- HfCo4Ge6 (I-42m): r²SCAN length of lattice vector a 6.142 Å, c-axis length 8.529 Å, theoretical density 8.774 g/cc, average distance from each atom to its closest neighbor 2.341 Å, separation of the closest pair of atoms 2.289 Å
- monoclinic ZnAs2, Mn incorporated on the Zn sublattice (site 1 of 2), 1 in 8: r²SCAN length of lattice vector a 9.303 Å, lattice parameter b 7.733 Å, c-axis length 8.022 Å, average distance from the dopant site to its 4 nearest neighbors 2.491 Å, per-atom volume change ΔV/V_0 0.938 %
- delafossite CuInO2 (R-3m, rhombohedral), W incorporated on the Cu sublattice, 1 in 7: r²SCAN length of lattice vector a 3.300 Å, c-axis length 17.52 Å, average distance from the dopant site to its 2 nearest neighbors 1.895 Å, per-atom volume change ΔV/V_0 0.694 %
- Na2CrO4 (I-42m, tetragonal): r²SCAN length of lattice vector a 5.504 Å, c-axis length 8.019 Å
- AgF2H (R-3m): r²SCAN length of lattice vector a 3.677 Å, c-axis length 14.24 Å
- Sc2SbTe (P4/mmm, tetragonal): r²SCAN length of lattice vector a 4.158 Å, c-axis length 5.879 Å
- Mo4SSeTe6 (P1, triclinic), Nb incorporated on the Mo sublattice (site 2 of 4), 1 in 16: r²SCAN+rVV10 length of lattice vector a 3.478 Å, lattice parameter b 6.022 Å, c-axis length 14.17 Å, average distance from the dopant site to its 6 nearest neighbors 2.653 Å, per-atom volume change ΔV/V_0 0.134 %
- LaCuGa (P31m), Pt substituting for Cu (next to 3 Ga and 6 La), 1 in 18: r²SCAN length of lattice vector a 7.226 Å, c-axis length 4.160 Å, average distance from the dopant site to its 9 nearest neighbors 2.962 Å, per-atom volume change ΔV/V_0 0.583 %
- CeGaO3 (Pnma, orthorhombic): GGA-PBEsol length of lattice vector a 5.496 Å, lattice parameter b 7.772 Å, c-axis length 5.419 Å, theoretical density 7.398 g/cc, average distance from each atom to its closest neighbor 2.055 Å, separation of the closest pair of atoms 1.973 Å; vs observed: CeGaO3 (perovskite): density = 7.333 g/cm³ (from unit-cell volume)
- Sn2Te3 (R-3m, rhombohedral), Se incorporated on the Te sublattice (3-fold site), 1 in 21: r²SCAN+rVV10 length of lattice vector a 4.241 Å, c-axis length 30.18 Å, average distance from the dopant site to its 3 nearest neighbors 2.770 Å, per-atom volume change ΔV/V_0 -0.764 %
- Y2Sn3Sb (I4_1/amd, tetragonal): r²SCAN length of lattice vector a 4.342 Å, c-axis length 33.98 Å
- La2TiRh4Si3 (C222, orthorhombic), Ga incorporated on the Si sublattice (5-fold site), 1 in 9: r²SCAN length of lattice vector a 5.891 Å, lattice parameter b 5.895 Å, c-axis length 10.38 Å, average distance from the dopant site to its 5 nearest neighbors 2.523 Å, per-atom volume change ΔV/V_0 0.685 %
- ZrNi4Cu (F-43m): r²SCAN length of lattice vector a 6.664 Å
- Cu2ZnSnSe2Te2 (Fmm2), Co substituting for Cu, 1 in 8: r²SCAN length of lattice vector a 8.330 Å, lattice parameter b 8.433 Å, c-axis length 11.78 Å, average distance from the dopant site to its 4 nearest neighbors 2.487 Å, per-atom volume change ΔV/V_0 0.109 %
- ZrTiPdIn (P4mm, tetragonal): r²SCAN length of lattice vector a 3.053 Å, c-axis length 7.993 Å, theoretical density 8.030 g/cc, average distance from each atom to its closest neighbor 2.837 Å, separation of the closest pair of atoms 2.700 Å
- YSc2In3Se6 (C2/m, monoclinic): r²SCAN length of lattice vector a 6.925 Å, lattice parameter b 11.98 Å, c-axis length 8.008 Å
- Zr4S2Se5Te (P3m1, trigonal), O incorporated on the S sublattice (site 1 of 2), 1 in 6: r²SCAN+D3(BJ) length of lattice vector a 3.756 Å, c-axis length 24.68 Å, average distance from the dopant site to its 3 nearest neighbors 2.130 Å, per-atom volume change ΔV/V_0 -1.193 %
- BaCaPb (P4/nmm, tetragonal): r²SCAN length of lattice vector a 5.314 Å, c-axis length 8.452 Å, theoretical density 5.352 g/cc, average distance from each atom to its closest neighbor 3.360 Å, separation of the closest pair of atoms 3.268 Å
- Fr2KAlCl6 (Fm-3m, cubic): r²SCAN length of lattice vector a 10.70 Å, theoretical density 3.934 g/cc, average distance from each atom to its closest neighbor 2.697 Å, separation of the closest pair of atoms 2.337 Å
- VMo3 (Immm, orthorhombic): r²SCAN length of lattice vector a 3.110 Å, lattice parameter b 4.392 Å, c-axis length 8.786 Å, theoretical density 9.375 g/cc, average distance from each atom to its closest neighbor 2.690 Å, separation of the closest pair of atoms 2.690 Å
- chalcopyrite CuGaTe2 (I-42d, tetragonal), Ge incorporated on the Ga sublattice, 10% Ge: r²SCAN length of lattice vector a 6.045 Å, c-axis length 12.06 Å, average distance from the dopant site to its 4 nearest neighbors 2.759 Å, per-atom volume change ΔV/V_0 0.813 %
- Fe4Al3 (I4/mmm): r²SCAN length of lattice vector a 3.028 Å, c-axis length 19.42 Å, theoretical density 5.675 g/cc, average distance from each atom to its closest neighbor 2.504 Å, separation of the closest pair of atoms 2.474 Å
- Ti3Te5 (P-1, triclinic), S incorporated on the Te sublattice (site 4 of 5), 1 in 20: r²SCAN length of lattice vector a 6.674 Å, lattice parameter b 7.517 Å, c-axis length 9.297 Å, average distance from the dopant site to its 4 nearest neighbors 2.490 Å, per-atom volume change ΔV/V_0 -1.696 %
- YGeS (I4/mmm, tetragonal), In incorporated on the Ge sublattice, 1 in 10: r²SCAN length of lattice vector a 3.798 Å, c-axis length 17.66 Å, average distance from the dopant site to its 4 nearest neighbors 2.786 Å, per-atom volume change ΔV/V_0 1.249 %